Calculated properties

When TiSi3O8 (space group P-6m2) (P-6m2 order with 30% unlike pairs) is calculated with r2SCAN meta-GGA (remark: doubtful: it includes the strain energy of another functional's geometry), the total energy with respect to the P3m1 configuration with 50% unlike-atom pairs is 0.250 meV/atom.
We ran MACE-MPA-0 (machine-learned potential) on NaLiS₂ (space group P6₃/mmc) and found that its total energy with respect to the P3m1 configuration with 50% unlike-atom pairs is 27.23 meV/atom.
We ran DFT (PBE) on Pd₂Te₂SeS (space group P3m1) (ordering with P3m1 symmetry, 25% of pairs unlike) (remark: doubtful: it includes the strain energy of another functional's geometry) and found that its total energy with respect to the P3m1 configuration with 50% unlike-atom pairs is 27.80 meV/atom.
We ran PET-OMat-S (machine-learned potential) on NaLiSe₂ (space group P3m1) (ordering with P3m1 symmetry, 25% of pairs unlike) and found that its total energy with respect to the P3m1 configuration with 50% unlike-atom pairs is 1.534 meV/atom.